## tetragonal Sr$_{2}$MgTeO$_{6}$ (101)
DFT (r2SCAN) results
surface energy per unit area: 1.4 J m⁻²

## Pd$_{3}$SnO$_{8}$ [No. 6]
Boltzmann equation in r²SCAN results
wave-like tunneling fraction of the lattice thermal conductivity at 300 K from the Boltzmann transport equation with r2SCAN: 0.69 %
r2SCAN anisotropy ratio (max/min) of the lattice thermal conductivity κ$_{L}$ at 300 K: 3.7
lattice thermal conductivity along the least conductive direction at 300 K (r2SCAN): 18.35 W m-1 K-1
mean relative phonon linewidth at 300 K (r2SCAN): 0.4 %
average κ$_{L}$ at 300 K (BTE, r2SCAN): 37.11 W m-1 K-1

## MnNi$_{2}$Al$_{3}$ [No. 164], j: 0.93, double counting: fixed, bands: r2scan, kelvin: 600
r²SCAN+DMFT at 600 K with J = 0.93 eV and a fixed double counting results
relative change in resistivity for a tenfold reduction in the assumed scattering rate: 5 %
paramagnetic PF (DMFT, 600 K): 0.9 μW/(cm K²)
electronic thermal conductivity κ$_{e}$ in the paramagnetic state at 600 K from DMFT: 10.1 W m-1 K-1

## Sr$_{2}$AuScO$_{4}$ [No. 74]
DFT (r2SCAN) results
high-frequency dielectric constant ε$_{∞}$ (r2SCAN): 4.23